TASK run on polar-face SiO2/4H-SiC structure with one Si atom near the interface replaced by C, 3.2 Å into the 4H-SiC from its (0001) silicon-face interface with SiO2 (interface 1) (remark: one site in one model; the same calculation in HSE06 missed its lab check) finished: transition level above valence band of 4H-SiC (0/-1) = 2.87 eV